{"formula": "clean ruthenium (0001) surface", "case": "reaction Hf(NMe2)4 → C8H23HfN4* + H* (by C-H scission; Hf(NMe2)4 = tetrakis(dimethylamido)hafnium) at a full inhibitor layer of ethanethiol (bound by EtSH → C2H5S* + ½ H2; 6.3 per nm²), less one molecule per cell,, 1.57 nm² supercell", "xc": "r²SCAN+rVV10", "Bader charge of the reacting Ru atom at the transition state [e]": 0.05, "Bader charge of the reacting C atom at the transition state [e]": 0.42, "Bader charge of the reacting H atom at the transition state [e]": -0.17}